* Mn2Hf3S8 in No. 12: DFT-r2SCAN single-crystal elastic constant C11 88.2 GPa, single-crystal elastic constant C12 29.9 GPa, single-crystal elastic constant C13 42.3 GPa, single-crystal elastic constant C22 135 GPa, single-crystal elastic constant C23 46.5 GPa, single-crystal elastic constant C33 132 GPa
* Ba2Fe4AsP3 in Amm2: DFT-r2SCAN single-crystal elastic constant C44 39.3 GPa, single-crystal elastic constant C55 43.3 GPa, single-crystal elastic constant C66 54.9 GPa
* C12H12BF2N3O in No. 2: r²SCAN+rVV10 single-crystal elastic constant C11 30.1 GPa, single-crystal elastic constant C12 5.3 GPa, single-crystal elastic constant C13 9.6 GPa, single-crystal elastic constant C22 42.1 GPa, single-crystal elastic constant C23 5.6 GPa, single-crystal elastic constant C33 17.9 GPa
* Y8SnGe5 in I-4: DFT-r2SCAN single-crystal elastic constant C11 146 GPa, single-crystal elastic constant C12 29.4 GPa, single-crystal elastic constant C13 30.5 GPa, single-crystal elastic constant C33 152 GPa, single-crystal elastic constant C44 37.4 GPa, single-crystal elastic constant C66 33.4 GPa